DFT results

In-Ga-Zn oxide (amorphous, 10:1:1 metal atomic ratio), mean spectrum of 8 random O atoms, defect-free, melt-quenched sample 2, broadened by 1 eV, energy scale aligned to the experimental peak of ZnO | r²SCAN with a full core hole (remark: such values missed their lab check; a learned potential made the glass) | X-ray absorption onset E<sub>onset</sub> at the O K edge (0.25 Mb criterion) 531.45 eV | O K-edge XAS centroid (528–548 eV) 538.20 eV | X-ray absorption peak energy E<sub>p</sub> (O K edge, 1st of 2 peaks) 533.6 eV | O K-edge photoabsorption peak location (no. 2 of 2) 538.0 eV
In-Ga-Zn oxide (amorphous, 3:1:2 metal atomic ratio), O atom (neighbours Zn at 1.97 Å (which has 4 O), Zn at 1.99 Å (5 O), Zn at 2.00 Å (4 O), Ga at 2.04 Å (5 O)), defect-free, melt-quenched sample 2, broadened by 1 eV, energy scale aligned to the experimental peak of ZnO | r²SCAN with a full core hole (remark: such values missed their lab check; a learned potential made the glass) | X-ray absorption onset E<sub>onset</sub> at the O K edge (0.25 Mb criterion) 532.31 eV | O K-edge XAS centroid (528–548 eV) 538.87 eV | X-ray absorption peak energy E<sub>p</sub> (O K edge, 1st of 3 peaks) 534.6 eV | O K-edge photoabsorption peak location (no. 2 of 3) 536.9 eV | energy position of peak 3 of 3 in the O K-edge absorption spectrum 546.6 eV